Calculated properties

crystal, case, method, remark, Co-Cl bond length in the transition state (breaking bond) [Å], "absolute value of the transition-state imaginary frequency, frozen slab [cm-1]", net Bader charge on the adsorbate in the activated complex [e], ZPE(TS) − ZPE(reactant state) [eV]
formation of CoCl* and Cl* from CoCl2* on the Al/Co-terminated CoAl(110) slab at an initial coverage of 17.6 Co* per nm², 0.91 nm² cell, rev-vdW-DF2, "the barrier may be too high, as the path starts above the reactants' lowest state", 2.59, 55, -0.74, -0.02